Calculations on gaseous La(NMe2)2 (name: bis(dimethylamido)lanthanum) with ωB97M-V//ωB97X-D3(BJ) (remark: not checked against measurements) yield an adiabatic IP of 4.54 eV.
With optB86b-vdW on r2SCAN geometries, we obtain for Bi migration by the vacancy mechanism in Ti2N [P42/mnm] (on Ti's site, paired with a vacancy of Ti) (remark: not checked against measurements; the host rearranges differently round the pair and the lone vacancy) a solute–vacancy binding energy (positive = attractive) of 2.85 eV.
Calculations on a-In2O3 with interstitial Cl (charge -1, as a chloride ion, with Cl bonded to In at 2.62 Å, In at 2.68 Å, In at 2.88 Å) with DFT-r2SCAN (remark: a learned potential made the glass; a lower form exists) yield a highest harmonic LVM wavenumber of the defect in a rigid host of 234 1/cm and a net Bader charge of that chlorine atom of -0.69 e.
With ωB97M-V/SMD//B3LYP-D4, we obtain for the aqueous cleavage of the Si-Si bond of SiH-Si at a corner of a ten-atom cage cut from silicon and capped with H, as on a (111) face (a cluster model of silicon) by HF with H3O⁺ (reactants plus 3 explicit H2O, preformed etchant complex conc. 1 M, direct non-adduct route) (remark: this method missed its lab check) a ΔG‡(25 °C, largest rise from reactants or any earlier minimum) of 153.7 kJ/mol and a log10 of the pseudo-first-order Eyring rate constant per bond in s⁻¹ at 25 °C and 1 mol/L preassociated etchant of -14.1.
Calculations on Mg_i in amorphous Y2O3 (mean over the most stable site of each cell) with DFT-r2SCAN (remark: not checked against measurements; a learned potential made the glass; charge or spin leaves the guest in some cells; a charge between them is left out, as it didn't stay on the guest) yield a transition level (0/2+) above E_v of 3.75 eV.
With r2SCAN+rVV10//rev-vdW-DF2, we obtain for the surface reaction WO2Cl2(ad) → WOCl2(ad) + O(ad) on the Si termination of tetragonal WSi2(112) in the presence of preadsorbed Si (14.5 atoms per nm²) (supercell area of 1.24 nm²) (remark: the same calculation in rev-vdW-DF2 missed its lab check on clean surfaces' barriers; the surface itself rearranges; the saddle has no imaginary mode on a rigid slab; the search may have missed a lower arrangement of the layer; the saddle is mainly another motion than the bond's breaking) an activation barrier relative to the adsorbed reactant of 0.72 eV.
With RPBE on r2SCAN geometries, we obtain for Mn migration by the vacancy mechanism in IrO2 [P42/mnm] (on Ir's site, paired with a vacancy of Ir) (remark: not checked against measurements) a solute–vacancy binding energy (positive = attractive) of 0.08 eV.
Calculations on the reaction Si-CH3 + CH3OH → Si-OCH3 + CH4 of one molecule with one Si-CH3 bond in organosilicate glass (SiCOH) with CH3/Si = 1/3 (Si30C10O55H30 model) (after reaction at one Si–C bond (1.84 Å) chosen for its low-lying transition state, where the attacked Si had 3 O and 1 C neighbors and the leaving C had 3 H and 1 Si, at 110°, 111° and 112° to the bond) with r2SCAN+rVV10 (remark: the glass is a bond-switching model) yield a distance from the molecule-derived O to the attacked Si site of 1.62 angstrom.
With PBEsol on r2SCAN+rVV10 geometries, we obtain for (K, Ta) co-doped Ruddlesden-Popper Sr4Ti3O10 (2 K on Sr sites and 2 Ta on Ti sites per 2 formula units) (lowest-energy arrangement found, stress-free, space group C2, axes of the ideal Ruddlesden-Popper cell with a ≤ b) (remark: not checked against measurements; the Ruddlesden-Popper cell can't hold tilts that may lower it) an average a-axis dynamical effective charge of oxygen of -2.99 e, a mean O BEC along b of -2.99 e and an average Born effective charge of O along the c axis of -2.62 e.
With r2SCAN+rVV10, we obtain for the band of the Hf-O stretch of OH bonded to Hf (mixed with the bend of OH bonded to Hf; the lower in wavenumber of 2 such; one mode per cell) at the reacting site before the step O-Hf(C5H5)(OH)2* + H2O → O-Hf(OH)3* + CpH (earlier: HfCp(NMe2)3 binds at O-H and loses NMe2 as HNMe2, then H2O replaces the grafted group's NMe2 with OH, releasing HNMe2 (twice)) on α-cristobalite SiO2(101) with 4.9 single silanols per nm² (1.6 nm² cell) (remark: such values missed their lab check in r2SCAN+rVV10; less sure, as it couples to atoms that were held) an ω_harm of 603 1/cm.
With r2SCAN+rVV10, we obtain for the etch step *SbH + HBr(g) → Br (on 1 Ga) + *SbH-H (HBr splitting its H-Br bond; once the site has reacted with 1 HBr) on bare GaSb(110) (1.58 nm² cell) a ZPE correction to the activation energy from the adsorbed state of -0.05 eV, a zero-point vibrational energy (ZPVE) contribution to the transition state energy relative to isolated reactants of -0.05 eV, a change in zero-point energy upon adsorption, before reaction of 0 eV and a ΔZPE of reaction, from isolated reactants to product of 0.02 eV.
Calculations on a Sc–Zr defect pair (Sc_Al–Zr_Al) in AlN (charge +1, atom: N with 2 Al at 1.88 to 1.89 Å, 1 Zr at 2.03 Å and 1 Sc at 2.10 Å, 2.0 Å from the defect) with DFT-r2SCAN yield a net Bader charge on N in the ground state of -2.05 e and a defect-induced change in the Bader charge on nitrogen of 0.35 e.
Calculations on TaO(OH)2–OTaO(OH)2 + H3O⁺(aq) (Ta–O acid hydrolysis, Ta2O5 cluster model) (2 more waters included explicitly, 1 mol dm⁻³ etchant, proceeds by hydrolysis) with B3LYP-D4/C-PCM (remark: this method missed its lab check; rough, as its top isn't a saddle; the metal has fewer neighbors than in many solids, so may react far more easily than its film; the metal may hold too few waters; ωB97M-V's barriers on metals are below measured ones; forms with a further bridge, which can be much lower, were left out) yield a G(top) − G(bottom) at 25 °C for the two points that set the ωB97M-V barrier of 43.9 kJ/mol.
Calculations on an Al–W defect pair (Al_Zr–W_Hf) in ordered Hf0.5Zr0.5O2 [#7] (polar orthorhombic phase, Hf and Zr in alternate (001) planes, charge -2, spin 3/2, about C1 symmetry, nucleus: Zr with 7 O at 2.02 to 2.41 Å, 3.06 Å from the atom with the most spin) with r2SCAN on HSE06 geometries (remark: not checked against measurements) yield a ⁹¹Zr nuclear quadrupole coupling constant (NQCC) of 28.4 MHz.
With r2SCAN on HSE06 geometries, we obtain for a N–N defect pair (N_O–N_O) in m-ZrO2 (charge -1, spin 1/2, on the O site with 4 Zr at a mean 2.21 Å and the O site with 4 Zr at a mean 2.21 Å, about Ci symmetry, nucleus: N with 4 Zr at 2.12 to 2.27 Å, part of the defect and with the most spin, mean of 2 alike) (remark: this charge is never the stable one; in a test radical the isotropic part was over 25% off the all-electron value) an isotropic ¹⁴N hfcc of 26.7 MHz and a ¹⁴N dipolar HFCC A_dip (A∥ = A_iso + 2A_dip) of 20.1 MHz.
Calculations on Ir on Si's site at the perfect screw dislocation in Si [#227] (Burgers vector 1/2⟨110⟩, line along ⟨110⟩, core structure: glide set, reconstructed with a double period, one defect per 15.4 Å of line) with DFT-r2SCAN (remark: not checked against measurements) yield a +1/0 charge-state transition energy in the bulk crystal, away from the dislocation, referenced to the bulk valence band edge of 0.45 eV and a 0/-1 charge-state transition energy in the bulk crystal, away from the dislocation, referenced to the bulk valence band edge of 0.76 eV.
With r2SCAN+rVV10, we obtain for W substituting for Si at the coincidence interface of Si-terminated CoSi2(111) with two sheets of graphene (substituting on the most compressed Si site, one solute atom per 1.10 nm², matched at 3:7 surface cells, rotated by 10.9°, graphene strained by 0.1% and 0.1%) (remark: not checked against measurements; an idealized interface, with no sites tried inside the graphene) a segregation energy relative to a substitutional site in bulk CoSi2 (negative = favorable segregation) of -0.26 eV.
Calculations on a single zinc atom on the TiN(111) surface capped by a full NH monolayer at the lattice sites of the next nitrogen layer with transition-state theory on RPBE with r2SCAN+rVV10's prefactor (remark: the same calculation in r2SCAN+rVV10 missed its lab check on barriers; an idealized termination; only a scale, as the barrier is under 3 kT) yield a hopping rate per path in the easiest direction at 25 °C of 6.6e+11 s⁻¹, a hopping rate per path in the easiest direction at 100 °C of 6.6e+11 s⁻¹, a hopping rate per path in the easiest direction at 250 °C of 6.6e+11 s⁻¹ and a hopping rate per path in the easiest direction at 400 °C of 6.6e+11 s⁻¹.
With DFT-PBEsol, we obtain for polar o-Hf0.75Zr0.25O2 with 12.5% of the cations replaced by Gd and 3.12% of the O sites left vacant as compensation (unstressed, a single quasi-random Hf21Zr7Gd4O62 supercell, uniform P reversal in which polar and spacer layers trade places) (remark: not checked against measurements) a ΔE_sw (switching barrier) of 46.0 meV per formula unit, an end-point energy difference of the switching path (final minus initial) at fixed dopant arrangement of 44.5 meV per formula unit and a spontaneous polarisation along c, taken as half the switched charge of 41.2 μC/cm2.
With HSE06 on r2SCAN geometries, we obtain for an O atom (bonded to 1 In and 3 Zn; 2.65 Å from the defect) at interstitial H (charge -1; as a hydroxyl; nearest metals Zn at 2.3 Å, Zn at 2.4 Å, Zn at 2.5 Å, In at 2.9 Å and Zn at 2.9 Å) in amorphous In-Ga-Zn oxide (In:Ga:Zn = 5:1:6) (remark: such values missed their lab check; a learned potential made the glass; it may ionize in a larger cell; metals trap two of the electrons, and in HSE06 such forms are almost never as stable as charge +1; includes a lasting rearrangement of the glass) an oxygen-17 quadrupolar coupling C_Q of -1.45 MHz.
Calculations on a Zn atom (neighbours O at 1.99, 2.00 and 2.03 Å; H at 1.61 Å; nearest metal Zn at 2.89 Å; 1.61 Å from the defect) at an O vacancy holding one H (charge -1; as H on metal; the missing O was bonded to 2 Ga and 2 Zn; nearest metals Zn at 1.8 Å, Zn at 2.2 Å, Ga at 2.7 Å, Ga at 3.1 Å and Ga at 3.4 Å) in amorphous phase of In-Ga-Zn-O with 1:3:6 cation stoichiometry with HSE06 on r2SCAN geometries (remark: such values missed their lab check; a learned potential made the glass; it may ionize in a larger cell; metals trap two of the electrons, and in HSE06 such forms are almost never as stable as charge +1) yield a QCC C_Q for Zn-67 of 33.7 MHz and an asymmetry parameter of the nuclear quadrupole interaction of 0.49.
Calculations on an O atom (bonded to 2 Ga and 1 Zn; 3.95 Å from the defect) at interstitial H (charge -1; as H on metal; nearest metals Ga at 1.5 Å, Zn at 2.2 Å, Ga at 2.7 Å, Ga at 3.2 Å and Zn at 3.7 Å) in a-Ga-Zn-O (cation ratio Ga:Zn = 2:1) with HSE06 on r2SCAN geometries (remark: such values missed their lab check; a learned potential made the glass; usually not the lowest form at this charge) yield an oxygen-17 quadrupolar coupling C_Q of -5.23 MHz.
With r2SCAN+rVV10, we obtain for ZrCl4 adsorbed on GaN(0001), with three Cl for every four top Ga atoms (coverage 0.95 per nm², intact) (remark: the slab has an unscreened polarization field; a bond of the surface opens) a surface deformation energy of 1.75 eV, a molecular deformation energy on adsorption of 1.40 eV, an adsorbate-slab interaction energy, excluding deformation energies of -3.66 eV, a nonlocal dispersion contribution to the adsorption energy of -0.48 eV, an adsorption ΔZPE of 0.03 eV and a highest harmonic wavenumber of the adsorbate of 401 1/cm.
Calculations on a Ga atom (neighbours O at 1.85, 1.86 and 1.88 Å; nearest metal Zn at 2.89 Å; 1.75 Å from the defect) with the most spin in its sphere at an O vacancy with one H 2.4 Å away (charge 0; as H on metal; the missing O was bonded to 1 Ga and 3 Zn; the metals nearest to the vacant site are Ga at 1.7 Å, Zn at 2.1 Å, Zn at 2.1 Å, Zn at 2.5 Å and Ga at 3.2 Å) in amorphous Ga-Zn oxide (Ga:Zn = 1:5) with HSE06 on r2SCAN geometries (remark: a learned potential made the glass; this form is never the stable one in HSE06) yield an atomic s spin population ρ_s in the PAW sphere of 0.117 electrons, an on-site p spin magnetisation within the PAW radius of 0.121 electrons and a local d spin magnetization in the PAW sphere of 0.007 electrons.
With G0W0@ωB97X-D3(BJ)//ωB97X-D3(BJ), we obtain for gaseous AsCl2 (name: arsenic dichloride) (remark: not checked against measurements) an ionization energy of occupied level 1, counted from the highest, degenerate levels grouped of 8.9 eV, an ionization energy of occupied level 2, counted from the highest, degenerate levels grouped of 11.4 eV, an ionization energy of occupied level 3, counted from the highest, degenerate levels grouped of 11.8 eV, an ionization energy of occupied level 4, counted from the highest, degenerate levels grouped of 12.4 eV, an ionization energy of occupied level 5, counted from the highest, degenerate levels grouped of 12.8 eV and an ionization energy of occupied level 6, counted from the highest, degenerate levels grouped of 13.5 eV.
Calculations on the transfer of one hydrogen atom from SiH3CH3* to the surface, leaving SiH2CH3*, on NiSi(111) (Ni/Si-terminated, 8.6 preadsorbed CO/nm²) (supercell area of 1.16 nm²) with harmonic transition-state theory on RPBE//rev-vdW-DF2 (remark: the surface itself rearranges; the reactant is unbound in this method, so this means little) yield a log10 of the rate constant of the forward reaction in s⁻¹ at 200 °C of -4.1, a log10 of the rate constant of the forward reaction in s⁻¹ at 300 °C of -1.4 and a log10 of the rate constant of the forward reaction in s⁻¹ at 400 °C of 0.4.
With DFT-PBEsol, we obtain for the band of the O-H stretch of OH bonded to two Al (2 modes per cell) at the reacting site after the step O-SiMe3* + ZnEt2 → O-ZnEt* + SiMe3Et (earlier: SiMe3(NMe2) binds at O-H and loses NMe2 as HNMe2) on OH-terminated α-Al2O3(0001) with 15.3 bridging OH nm⁻² (1.4 nm² surface cell) (remark: not checked against measurements; another conformer than in r2SCAN+rVV10; the product may have lower forms) an infrared band strength per cell for out-of-plane polarisation of 21 km/mol.
With r2SCAN on r2SCAN+rVV10 geometries, we obtain for 2H-phase MoSe2 (P63/mmc) with 2.08% C-for-Se substitution (dopant concentration 6.7×10²⁰ cm⁻³) (bulk layered structure, periodically repeated neutral impurities, r2SCAN+rVV10 lattice of the pure host, spin-orbit coupling not included) (remark: not checked against measurements; one dopant per cell can't show mixed charge states) a free-carrier-to-dopant ratio n_free/N_dop (carriers in host bands) of 0.00.
Calculations on Nb_6 cluster adsorbed on Mo(110) (non-reacted adsorption configuration) with r2SCAN+rVV10 (remark: this method missed its lab check) yield a total energy difference, heaped or upright configuration minus flat-lying configuration of 1.63 eV.
With DFT-r2SCAN, we obtain for Ca on Hf's site next to N on O's site in monoclinic HfO2 [P21/c] (charge +3, on the O site with 3 Hf at 2.04 to 2.14 Å) (remark: such values missed their lab check) an initial-state ΔBE(O 1s) vs. defect-free crystal (single atom at r = 3.1 Å from defect center) of 3.15 eV, an initial-state ΔBE(O 1s) vs. defect-free crystal (single atom at r = 3.3 Å from defect center) of 1.10 eV, an initial-state ΔBE(O 1s) vs. defect-free crystal (single atom at r = 3.7 Å from defect center) of 0.16 eV, an initial-state ΔBE(O 1s) vs. defect-free crystal (single atom at r = 3.8 Å from defect center) of 0.04 eV, an initial-state ΔBE(O 1s) vs. defect-free crystal (single atom at r = 4.0 Å from defect center) of 0.90 eV and an initial-state ΔBE(O 1s) vs. defect-free crystal (single atom at r = 4.7 Å from defect center) of 0.94 eV.
With LAK ΔSCF on r2SCAN geometries, we obtain for an O atom (neighbours Ga at 1.83 Å (which has 5 O), In at 2.07 Å (5 O), In at 2.13 Å (6 O)) in amorphous phase of In-Ga-Zn-O with 3:2:1 cation stoichiometry (quenched structure 7, no defects) (remark: not checked against measurements; a learned potential made the glass) an O 1s BE shift vs. mean O BE of the defect-free film of 0.14 eV.
With DFT-r2SCAN, we obtain for an O vacancy with added N near the interface of orthorhombic Hf0.5Zr0.5O2(100) on amorphous SiO2 (0.7 Å from interface 1, on the orthorhombic Hf0.5Zr0.5O2 side) (remark: one site in one model; a lower state of another sort isn't counted; not checked against measurements) a binding energy (positive if bound) relative to a free N atom (Fermi level at mid-gap of orthorhombic Hf0.5Zr0.5O2) of 3.05 eV.